Computed values

V_Ga near the interface of Al₂O₃ on Ga-terminated GaAs(001) (site 0.8 Å inside GaAs from interface 1, where the upper (001) face of GaAs, terminated by cations, meets Al₂O₃, with 2 As and 2 O nearest neighbours) was studied in TASK (remark: one site in one model; shallow levels aren't counted), where its equilibrium trap charge state with the Fermi level at Ev of GaAs equals -1 e and its charge state with the lowest formation energy for EF at the CBM of GaAs equals -3 e.